Ir(111) with adsorbed H2O by rev-vdW-DF2 (remark: this method missed its lab check on binding energies) => Gibbs adsorption energy within the harmonic approximation at 200 °C and 10 Pa 0.54 eV, Gibbs adsorption energy within the harmonic approximation at 300 °C and 10 Pa 0.75 eV, Gibbs adsorption energy within the harmonic approximation at 400 °C and 10 Pa 0.95 eV
α-quartz SiO2 [P3221], vacancy of Si, net spin 1 μB at charge -1 and 0 μB at charge -2, in a metastable form at charge -2 by r²SCAN (remark: one charge is never the lowest (negative U)) => offset ΔQ of the potential energy curve minima for charge states -1 and -2 3.71 amu^½ Å, largest single-atom relaxation between charge states -1 and -2 0.49 Å
a-InGaZnO4 (low density, 4.75 g/cc), O atom (bonded to 2 In and 1 Zn at 1.91 to 2.18 Å), defect-free, melt-quenched sample 3 by HSE06 on r2SCAN geometries (remark: such values missed their lab check; a learned potential made the glass; the sign means little, as η is near 1) => C_Q(¹⁷O) -3.44 MHz
proton-transfer transition state of the gas-phase ligand exchange TiI4 + HN(CH3)2 → Ti(N(CH3)2)I3 + HI, singlet PES by ωB97X-D3(BJ) => length of the developing hydrogen–iodine bond 1.85 Å, MBO(H···I) for the bond being formed 0.72
elementary step CH2NH2* → CH2* + NH2* on RhAl(110) with mixed Al/Rh termination by optB88-vdW//rev-vdW-DF2 (remark: the same calculation in rev-vdW-DF2 missed its lab check) => activation energy from the adsorbed reactant 1.16 eV
gas-phase reaction SnH3(OiPr) → SnH3(OH) + propene by r2SCAN-D4//PBE0-D3(BJ) (remark: not checked against measurements) => ΔH_rxn at 298 K 63.3 kJ mol⁻¹
Cl in place of one Ti atom 2.2 Å below the TiN(100) surface, Cl does not stay on-site when relaxed by BEEF-vdW on rescaled rev-vdW-DF2 geometries (remark: the same calculation in rev-vdW-DF2 missed its lab check on pure metals; metastable, as the impurity lies over 1 eV lower away from the site) => reaction energy for substituting Cl for Ti, consuming HCl(g) and yielding ½ H2(g) and Ti(s) 9.33 eV
gas-phase reaction TiF4 + H2O2 → Ti(OOH)F3 + HF by ωB97X-D3(BJ) => Ti-O bond length in the first product (bond formed by the reaction) 1.84 Å, Ti-O Mayer BO (bond formed, product 1) 1.23, partial atomic charge (Hirshfeld) on Ti in product 1 0.73 e, r(H–F) for the bond formed in the second product 0.93 Å, MBO of the newly formed H–F bond in product 2 0.97